Simulation summary

At the DFT (r2SCAN) level, B substituting for Si at the Lomer dislocation in Si (space group Fd-3m, no. 227) (Burgers vector 1/2⟨110⟩, line along ⟨110⟩, glide plane (001), core structure: 5/7 ring, one defect per 15.4 Å of line) (remark: the crystal between the cell's cores is strongly sheared) shows a distance between B and its closest neighboring atom at the core, charge -1 of 1.98 Å, a Löwdin charge on B at the dislocation core in charge state -1 of -0.86 e, a distance from the dislocation core center to the most stable site, q = -1 of 4.0 Å and a Voronoi excess volume, before segregation, of its most favourable core site at charge -1 of -10.9 %.
According to DFT-PBEsol, interstitial B at the 1/2⟨111⟩ 71° mixed dislocation in W (space group Im-3m) (Burgers vector 1/2⟨111⟩, line along ⟨111⟩, glide plane (110), one defect per 8.2 Å of line) has a B nearest-neighbour distance at the dislocation core of 2.16 Å, a Löwdin charge on B at the dislocation core of -0.86 e, a separation between the most favourable binding site and the centre of the dislocation core of 1.5 Å and an excess Voronoi volume of its most stable site in the clean dislocation core of 7.0 %.
At the DFT (r2SCAN) level, substitutional B on the Si site at the Si-core 30° Shockley partial in the basal plane of SiC (space group P6$_3$mc, no. 186) (4H polytype, Burgers vector 1/3⟨1-100⟩, line along ⟨11-20⟩, glide plane (0001), core structure: glide set, with its core atoms paired along the line, one defect per 12.3 Å of line) shows a shortest interatomic distance from B in the bulk crystal (charge state -1) of 1.76 Å and a Löwdin partial charge of B in the bulk for the -1 charge state of 0.10 e.
At the DFT-PBEsol level, B interstitial at the 1/2⟨111⟩ edge dislocation in Ta (space group Im-3m, no. 229) (b = 1/2⟨111⟩, line direction ⟨112⟩, slip plane (110), defect spacing of 8.0 Å along the line) shows a B nearest-neighbour distance at the dislocation core of 2.26 Å, a Löwdin charge on B at the dislocation core of -0.80 e, a separation between the most favourable binding site and the centre of the dislocation core of 0.8 Å and an excess Voronoi volume of its most stable site in the clean dislocation core of 1.2 %.